First-principles data

crystal & space group & case & functional & result \\
\hline
WSSe & P3m1 & P incorporated on the S sublattice (P$_{S}$) (site 2 of 4), 1 in 12 & r2SCAN+D3(BJ) & cell parameter a 3.241 angstrom; lattice constant c 25.17 angstrom; avg. dopant–NN distance (3 neighbors) 2.427 angstrom; lattice volume change on a per-atom basis -0.668 % \\
scandium indium nitride ScInN$_{2}$ & C2/m & - & PBEsol & calculated electronic band gap 1.75 eV \\